Calculations on monoclinic HfVSi2O7 (space group #5) with DFT (r2SCAN) yield an energy of formation of -3.07 eV/atom.
With hybrid DFT (HSE06), we obtain for hexagonal ScZrSnN (space group #187) (remark: doubtful: it includes the strain energy of another functional's geometry) an energy of formation of -1.31 eV/atom.
With DFT (r2SCAN), we obtain for tetragonal Y4Co4SiGe3 (space group #107) an energy of formation of -0.65 eV/atom.
Calculations on AuGeP (space group R3m) with DFT (r2SCAN) yield an energy of formation of -0.13 eV/atom.
With DFT (LDA), we obtain for trigonal Hf3S4Se2 (space group #157) an energy of formation of -1.58 eV/atom.
With r²SCAN+D3(BJ)-ATM, we obtain for tetragonal Hg5SSe4 (space group #82) an energy of formation of -0.25 eV/atom.
Calculations on LiNaAl2S4 (space group I-4) with optB86b-vdW yield an energy of formation of -1.38 eV/atom.
Calculations on rhombohedral Na2MnSnI6 (space group #146) with PET-OMat-S (machine-learned potential) yield an energy of formation of -0.89 eV/atom.
With hybrid DFT (HSE06), we obtain for monoclinic FrKBrCl (space group #10) an energy of formation of -1.94 eV/atom.
With PET-OMat-S (machine-learned potential), we obtain for monoclinic NbW2S4 (space group #12) an energy of formation of -0.62 eV/atom.
With DFT (r2SCAN), we obtain for tetragonal Zn4HgO5 (space group #87) an energy of formation of -1.20 eV/atom.
Calculations on BiSeO (space group I4/mmm) with SCAN+rVV10 yield an energy of formation of -0.77 eV/atom.
With MACE-MPA-0 (machine-learned potential), we obtain for orthorhombic Mg2BiAsO6 (space group #63) an energy of formation of -2.06 eV/atom.
Calculations on orthorhombic Hf6W3Pd2Au (space group #65) with PET-MAD-S 1.6 (machine-learned potential) yield an energy of formation of -0.33 eV/atom.
Calculations on rhombohedral Sr2CuO2I (space group #166) with optB88-vdW yield an energy of formation of -2.41 eV/atom.
Calculations on trigonal K2NaTa3O9 (space group #164) with r²SCAN+D3(BJ)-ATM yield an energy of formation of -2.94 eV/atom.
With hybrid DFT (HSE06), we obtain for hexagonal Ti3RuAl3Sn2 (space group #189) (remark: doubtful: it includes the strain energy of another functional's geometry) an energy of formation of -0.38 eV/atom.
With PET-OMat-S (machine-learned potential), we obtain for tetragonal Ag4BC (space group #123) an energy of formation of 1.10 eV/atom.
With DFT (PBEsol), we obtain for trigonal BeCdHgSe3 (space group #156) an energy of formation of -0.42 eV/atom.
With SCAN, we obtain for rhombohedral RuW2N3 (space group #155) (remark: doubtful: it includes the strain energy of another functional's geometry) an energy of formation of 0.10 eV/atom.
With DFT (r2SCAN), we obtain for orthorhombic CuAgGa4As2Te4 (space group #21) an energy of formation of -0.35 eV/atom.
With hybrid DFT (HSE06), we obtain for orthorhombic TaWCN (space group #25) (remark: doubtful: it includes the strain energy of another functional's geometry) an energy of formation of -0.72 eV/atom.
With MACE-MPA-0 (machine-learned potential), we obtain for rhombohedral Li2AuInCl6 (space group #146) an energy of formation of -1.26 eV/atom.
With DFT (r2SCAN), we obtain for tetragonal ZrTi3Au4 (space group #99) an energy of formation of -0.49 eV/atom.